First-principles data

compound  space group  system  functional  remark  result
Ti₄FeZn  P4/mmm  (101) slab, slab thickness = 11.3 Å  optB86b-vdW  doubtful: it includes the strain energy of another functional's geometry  surface energy 2.4 J/m^2
BaSrIn  F-43m  (110) surface, 11.5 Å film  PBEsol  -  work function 2.8 eV
TiCu₂  P6/mmm  (101̄0) slab, slab thickness = 10.9 Å  PET-OMat-S (machine-learned potential)  -  surface energy 2.0 J/m^2
W₂MoGe₂Si₄  I4mm  -  HSE06  -  density of states N(E) averaged over approximately EF ± 0.4 eV 0.085 states/eV per atom
LaScZn₈Ga₄  C2/m  -  SOGGA  doubtful: it includes the strain energy of another functional's geometry  formation energy from the elements -0.3 eV per atom
BaRuPtO6  P312  -  r²SCAN+rVV10  doubtful: it includes the strain energy of another functional's geometry  formation energy from the elements -1.4 eV per atom
Ir₄Co  I4/m  -  PBEsol+DMFT  -  maximum long-time d-shell magnetic moment in the paramagnetic phase 0.503 μ_B; largest instantaneous d-electron local moment 1.567 μ_B; quasiparticle mass enhancement 1.292
Na₃CoO₂  P4₂/mnm  Mg incorporated on the Na sublattice (MgNa) (11-fold site), 1 in every 24 substituted  HSE06  -  calculated width of the largest electronic gap close to EF 1.393 eV; calculated ε(lowest unoccupied) − ε(highest occupied) 0.688 eV; net magnetic moment of the simulation cell (spin only) 17 μ_B; maximum site-projected spin moment 1.982 μ_B
TiFeCoGa  F4̄3m  (110) slab, slab thickness = 8.1 Å  LDA  -  density of states N(E) averaged over approximately EF ± 0.2 eV 0.923 states/eV per atom; maximum site-projected spin moment 0.000 μ_B
LuRhSn  P6̄2m  -  HSE06  -  calculated band gap 0.0 eV
Ir₃Sn₄  R3̄m  (101̄1) slab, slab thickness = 3.6 Å  PET-OMAD-S (machine-learned potential)  -  surface energy 1.0 J/m^2
SrGaAlS₄  P4/nbm  (101) slab, slab thickness = 9.2 Å  HSE06  -  VBM depth below vacuum 6.7 eV
Na5AuBrCl3  Cm  -  SCAN  doubtful: it includes the strain energy of another functional's geometry  formation energy from the elements -1.7 eV per atom
SnTe₃  P4/nmm  (100) slab, slab thickness = 8.8 Å  r²SCAN  doubtful  density of states N(E) averaged over approximately EF ± 0.2 eV 0.422 states/eV per atom
Sc2In3Ga3N8  Cm  -  vdW-DF3-opt2  -  calculated width of the largest electronic gap close to EF 1.124 eV; calculated ε(lowest unoccupied) − ε(highest occupied) 1.124 eV
SrAg₂Te₂  P3̄m1  (101̄1) slab, slab thickness = 10.6 Å  HSE06  -  mean nearest-neighbour distance 2.910 angstrom; vertical distance between the film's topmost and bottommost nuclei 8.195 angstrom; min. internuclear distance 2.779 angstrom
Mg₂Sc₂MnS₆  C2/m  (110) slab, slab thickness = 5.2 Å  PBEsol  -  maximum site-projected spin moment 4.241 μ_B
TaNb₃C₂  Pmn2₁  -  LDA  -  density of states N(E) averaged over approximately EF ± 0.4 eV 0.418 states/eV per atom
InGa₅N₅Sb  P3m1  P incorporated on the N sublattice (PN) (site 3 of 5), 1 in every 15 substituted  PET-MAD-S 1.6 (machine-learned potential)  -  energy of substitution 0.8 eV
Ca₂Pt₄ZnSi₃  P4̄m2  neutral vacancy on the Pt sublattice (VPt) (site 2 of 3), 40-site supercell  SOGGA  -  density of states N(E) averaged over approximately EF ± 0.4 eV 0.488 states/eV per atom
ScHfGe₄  Amm2  -  HSE06  doubtful: it includes the strain energy of another functional's geometry  formation energy from the elements -0.6 eV per atom
CsPb₂F₅  I4/mmm  (100) slab, slab thickness = 11.8 Å  HSE06  doubtful: the cell's symmetry or starting geometry may have kept it from a lower structure  VBM depth below vacuum 5.8 eV
LaRh₂GaGe  I4mm  Sn incorporated on the Ga sublattice (SnGa), 1 in every 5 substituted  MACE-MPA-0 (machine-learned potential)  -  energy of substitution 0.4 eV
MgZnO2  Pmma  (100) surface, 10.6 Å film  LDA  doubtful: it includes the strain energy of another functional's geometry  surface energy 1.1 J/m^2
MgTiPd₁₄  P4/mmm  -  WC  -  density of states N(E) averaged over approximately EF ± 0.4 eV 1.064 states/eV per atom
La₂Ti₂SiO₉  C2/m  Sn incorporated on the Ti sublattice (SnTi) (site 1 of 2), 1 in every 4 substituted  r²SCAN  -  cell length a 17.05 angstrom; unit-cell parameter b 5.839 angstrom; length of lattice vector c 7.676 angstrom; mean distance between the dopant and its 6 nearest neighbours 2.036 angstrom; atomic volume change ΔΩ/Ω0 1.866 %
BeCd₂SeTe₂  I4̄m2  (100) slab, slab thickness = 10.6 Å  PBEsol  -  VBM depth below vacuum 5.1 eV
Y₈Si₃Ge₅O₂₈  P1  -  r²SCAN  doubtful: the cell isn't fully relaxed  effective mass of electrons 0.53 m_e
Co₂NiB  C2  -  r²SCAN  -  density of states N(E) averaged over approximately EF ± 0.4 eV 0.696 states/eV per atom; spin polarization near the Fermi level -49.77 %; maximum site-projected spin moment 1.799 μ_B
KNbO₃ (potassium niobate)  Pm3̄m  -  LDA  -  polycrystalline longitudinal sound velocity 8.909 km/s; transverse acoustic velocity vT in polycrystalline form 5.186 km/s; θD from the mean sound velocity 739.6 K
Zn₆S₅Se  Pm  neutral native S interstitial (Sᵢ), 24-atom supercell, referenced to the pure elements  LDA  doubtful: it includes the strain energy of another functional's geometry  E_form 1.7 eV
Zr₂NiS₄  Cm  neutral antisite Zr on the Ni sublattice (ZrNi), 35-site supercell  r²SCAN  -  mean outward NN displacement Δr around the defect 0.158 angstrom; greatest distance moved by any host atom 0.401 angstrom